Within GGA-PBEsol, trigonal TiSc2SrO6 (No. 164) is found to have a Voigt–Reuss–Hill shear modulus of 40.43 GPa, a polycrystalline Young's modulus (Hill) of 111.3 GPa, a c11 of 191.3 GPa, a c12 of 119.1 GPa and a c13 of 124.3 GPa.
Within GGA-PBEsol, monoclinic Li2RbCsBrCl3 (No. 8) is found to have a Voigt–Reuss–Hill shear modulus of 8.38 GPa, a polycrystalline Young's modulus (Hill) of 21.75 GPa, a largest normal-mode wavenumber at the simulation cell's Brillouin-zone center of 360.0 1/cm, a CsRbLi2Br4–CsRbLi2Cl4 mixing energy (Amm2 endmembers as reference) of 8.375 meV atom⁻¹, an isotropic Poisson ratio (VRH) of 0.298 and an aggregate compressional wave velocity VP of 3.099 km/s.